Computed values

DFT-r2SCAN run on SrNi2Ge2O7 (space group Cmcm) finished: net moment = 0.00 μB per atom